| Compound | Symmetry | System | Functional | Remark | Result |
|---|---|---|---|---|---|
| Al2Co4Ir | R3m | - | PBEsol+DMFT | - | largest long-lived d-shell local moment in the paramagnetic state 0.891 μB; largest instantaneous d-electron local moment 1.640 μB; quasiparticle mass enhancement 1.990 |
| U3O8 | Cmmm | initial space group Cmmm | PBEsol | doubtful | density of states N(E) averaged over approximately EF ± 0.4 eV 0.905 states/eV per atom; spin polarisation in the vicinity of the Fermi level 70.02 % |
| Co12Mo2WTi | P-6m2 | - | PBEsol | - | density of states N(E) averaged over approximately EF ± 0.4 eV 0.952 states/eV per atom |
| ZnHg2CdTe4 | R3m | - | r2SCAN | - | calculated minimum direct band gap 0.153 eV |
| MoWO6 | - | two-dimensional (2D) nanosheet, in-plane εxx = εyy = -0.8% | PET-OMat-S (machine-learned potential) | - | E(ε) − E(0) 1.691 meV atom⁻¹; mean in-plane 2D stress (positive = tensile) -1.906 N/m |
| ScPtCuAl | F-43m | - | PET-OMat-S (machine-learned potential) | without LO-TO splitting | highest phonon wavenumber at q = 0 (without LO–TO splitting) 272 cm⁻¹ |
| C10H18 | P21/c | at 0.5 GPa | HSE06+D3 | - | calculated minimum direct band gap 7.636 eV |
| C4H8N10O8 | P-1 | - | DD-r²SCANH | - | calculated band gap Eg 5.33 eV |
| GeBiSbTe4 | - | two-dimensional (2D) nanosheet | SCAN | doubtful | conduction band minimum below the vacuum level 4.86 eV |
| Mo3RuIrPt | Amm2 | - | r2SCAN | - | E_form -0.13 eV per atom |
| CdFeHf2 | P4/mmm | - | PET-OMat-S (machine-learned potential) | - | elastic stiffness coefficient c44 33.71 GPa; isotropic Poisson ratio (VRH) 0.383; longitudinal wave speed cL in a polycrystal 3.449 km s⁻¹; speed of sound (shear waves, polycrystal) 1.504 km s⁻¹; θD from elastic constants 191.0 K |
| Cu2SrSe4 | I41/a | - | SCAN+rVV10 | - | average volume per atom 24.0 Å³ per atom |